First-principles data

PBEsol (partly with r2SCAN force constants) + T-matrix and Boltzmann transport gives a cadmium atom occupying a silicon lattice site in β-Si3N4 (P6_3/m) (-2 charge state, 1 × 10²⁰ defects per cm³, excluding scattering by free carriers, isotropic average) (remark: the same calculation in r2SCAN missed its lab check on dopants that give free carriers; the defect's scattering is probably a little low; this method makes the pure crystal's conductivity far too high) a kL (T = 300 K, boundary scattering length 20 nm) of 14.6 W/m-K, a kL (T = 300 K, boundary scattering length 100 nm) of 23.5 W/m-K and a kL (T = 300 K, boundary scattering length 1000 nm) of 31.9 W/m-K.
PBEsol (partly with r2SCAN force constants) + T-matrix and Boltzmann transport predicts that a copper atom occupying a carbon lattice site in 3C-SiC (F-43m) (charge state +2, 1 unpaired electron, free-carrier scattering neglected) (remark: the same calculation in r2SCAN missed its lab check on dopants that give free carriers; the defect's scattering is probably a little low; leaves out scattering by the defect's spin or reorientation; may not be converged in the phonon mesh; rough, as its electronic state depends on the k-points; sensitive to a small gap between the defect's levels) has a lattice thermal conductivity κL (300 K, 1e17 defects/cm³) of 479 W/m-K, a lattice thermal conductivity κL (300 K, 1e18 defects/cm³) of 451 W/m-K, a lattice heat conductivity for 1 × 10¹⁹ defects per cubic centimeter at 300 K of 329 W/m-K and a κ_latt(300 K) at a defect concentration of 1×10²⁰ cm⁻³ of 135 W/m-K.
PBEsol (partly with r2SCAN force constants) + T-matrix and Boltzmann transport gives a chromium atom occupying a gallium lattice site in GaInZnO4 (R3m) (ordered model, q = +1, spin moment 2 μB, without phonon-carrier scattering, n_def = 1×10²⁰ cm⁻³) (remark: the same calculation in r2SCAN missed its lab check on dopants that give free carriers; the defect's scattering is probably a little low; leaves out scattering by the defect's spin or reorientation; the real, disordered material conducts heat much less well) a phonon thermal conductivity parallel to the c-axis at T = 300 K of 16.4 W/m-K.
HSE06 (partly with r2SCAN force constants) + T-matrix and Boltzmann transport gives interstitial N in wurtzite ZnO (P63mc) (charge +1, 2 unpaired electrons, no free-carrier scattering, 1e20 defects/cm³) (remark: the same calculation in r2SCAN missed its lab check on dopants that give free carriers; the defect's scattering is probably a little low; leaves out scattering by the defect's spin or reorientation; from a small supercell, whose images affect the defect strongly) an in-plane (⊥ c) lattice thermal conductivity at 300 K of 40.4 W/m-K and a phonon thermal conductivity parallel to the c-axis at T = 300 K of 40.7 W/m-K.